gas-phase dissociative ionization e⁻ + MeC≡CMe → CH3CC + CH3⁺ + 2 e⁻, parent molecule: 2-butyne by CCSD(T)//ωB97X-D3(BJ) -> thermochemical threshold Eth(0 K) 15.16 eV
gas-phase dissociative electron attachment e⁻ + Mo(EtCp)2H → Mo(EtCp)2⁻ + H by PBE0-D3(BJ)//ωB97X-D3(BJ) (remark: not checked against measurements) -> thermochemical threshold Eth(0 K) 2.08 eV
RhCl(CO)⁻ + CO⁺ ion-pair channel of gas-phase RhCl(CO)2 under electron impact by CCSD(T)//ωB97X-D3(BJ) (remark: not checked against measurements) -> thermochemical threshold Eth(0 K) 13.01 eV
gas-phase dissociative ionization e⁻ + ZrCpCl3 → ZrCpCl2 + Cl⁺ + 2 e⁻ by ωB97M-V//ωB97X-D3(BJ) (remark: not checked against measurements) -> thermochemical threshold Eth(0 K) 17.68 eV
gas-phase dissociative ionization e⁻ + GaMe(AsH3) → GaMe⁺ + AsH3 + 2 e⁻ by ωB97M-V//ωB97X-D3(BJ) (remark: not checked against measurements) -> thermochemical threshold Eth(0 K) 7.89 eV
gas-phase dissociative ionization e⁻ + S(OH)(OiPr) → S(OiPr) + OH⁺ + 2 e⁻ by PBE0-D3(BJ)//ωB97X-D3(BJ) (remark: not checked against measurements) -> thermochemical threshold Eth(0 K) 15.96 eV
electron-induced heterolytic cleavage NCl3 → NCl2⁺ + Cl⁻ in the gas phase by ωB97M-V//ωB97X-D3(BJ) (remark: not checked against measurements) -> thermochemical threshold Eth(0 K) 7.89 eV
dissociative ionization of gaseous POCl3 into PCl3 + O⁺ + 2 e⁻ by electron impact by CCSD(T)//ωB97X-D3(BJ) (remark: not checked against measurements) -> thermochemical threshold Eth(0 K) 18.75 eV
gas-phase dissociative ionization e⁻ + Mg(NH2)(NEtMe) → Mg(NH2)⁺ + NEtMe + 2 e⁻ by CCSD(T)//ωB97X-D3(BJ) (remark: not checked against measurements) -> thermochemical threshold Eth(0 K) 10.15 eV
dissociative attachment process e + TeO2Br2 → Br⁻ + TeO2Br in the gas phase by CCSD(T)//ωB97X-D3(BJ) (remark: not checked against measurements) -> thermochemical threshold Eth(0 K) -1.49 eV
gas-phase DEA reaction AsCl2 + e⁻ → AsCl⁻ + Cl by r²SCAN-D4//ωB97X-D3(BJ) (remark: not checked against measurements) -> thermochemical threshold Eth(0 K) 2.00 eV
dissociative ionization of gaseous Te(SH) to Te + SH⁺ + 2 e⁻ by electron impact by B2GP-PLYP-D3(BJ)//ωB97X-D3(BJ) (remark: not checked against measurements) -> thermochemical threshold Eth(0 K) 12.52 eV
the gas-phase dissociative electron attachment e⁻ + Mg(OH)(OtBu) → Mg(OH) + OtBu⁻ by ωB97M-V//ωB97X-D3(BJ) (remark: not checked against measurements) -> thermochemical threshold Eth(0 K) 2.39 eV
the gas-phase ion-pair formation e⁻ + Ti(NEtMe)2 → Ti(NEtMe)⁻ + NEtMe⁺ (rearranged) + e⁻ by B2GP-PLYP-D3(BJ)//ωB97X-D3(BJ) (remark: not checked against measurements) -> thermochemical threshold Eth(0 K) 8.15 eV
the gas-phase dissociative ionization e⁻ + AsOBr3 → AsOBr2⁺ (rearranged) + Br + 2 e⁻ by CCSD(T)//ωB97X-D3(BJ) (remark: not checked against measurements) -> thermochemical threshold Eth(0 K) 11.25 eV
FeCl2(CO)2⁻ + CO⁺ ion-pair channel of gas-phase FeCl2(CO)3 under electron impact by B2GP-PLYP-D3(BJ)//ωB97X-D3(BJ) (remark: not checked against measurements; a ground state's spin is unsure; spin-contaminated) -> thermochemical threshold Eth(0 K) 11.60 eV
the gas-phase dissociative electron attachment e⁻ + SO2(OH) → SO(OH)⁻ + O by r²SCAN-D4//ωB97X-D3(BJ) (remark: not checked against measurements) -> thermochemical threshold Eth(0 K) 3.16 eV
Ru(OH)⁺ formation from gas-phase RuO(OH) (e⁻ + RuO(OH) → Ru(OH)⁺ + O + 2e⁻) by ωB97M-V//ωB97X-D3(BJ) (remark: not checked against measurements; unsure, as CCSD(T) disagrees; a ground state's spin is unsure) -> thermochemical threshold Eth(0 K) 12.76 eV
dissociative ionization of gaseous CH2ClI into CH2I + Cl⁺ + 2 e⁻ by electron impact by CCSD(T)//ωB97X-D3(BJ) -> thermochemical threshold Eth(0 K) 16.21 eV
gas-phase dissociative electron attachment e⁻ + SiMe2(OMe)2 → SiMe(OMe)2 + CH3⁻ by r²SCAN-D4//ωB97X-D3(BJ) (remark: not checked against measurements) -> thermochemical threshold Eth(0 K) 3.88 eV
the gas-phase dissociative electron attachment e⁻ + MoF5(NHtBu) → MoF5 + NHtBu⁻ by ωB97M-V//ωB97X-D3(BJ) (remark: not checked against measurements) -> thermochemical threshold Eth(0 K) 1.25 eV
the gas-phase dissociative ionization e⁻ + CdO → Cd⁺ + O + 2 e⁻ by PBE0-D3(BJ)//ωB97X-D3(BJ) (remark: not checked against measurements; the neutral has a lower form) -> thermochemical threshold Eth(0 K) 9.61 eV
the gas-phase dissociative ionization e⁻ + CuF(vtms) → CuF + SiMe3(vinyl)⁺ + 2 e⁻, vtms: vinyltrimethylsilane by ωB97M-V//ωB97X-D3(BJ) (remark: not checked against measurements) -> thermochemical threshold Eth(0 K) 10.99 eV
gas-phase dissociative electron attachment e⁻ + TaMeCl2 → TaMeCl + Cl⁻ by CCSD(T)//ωB97X-D3(BJ) (remark: not checked against measurements; a ground state's spin is unsure) -> thermochemical threshold Eth(0 K) 1.57 eV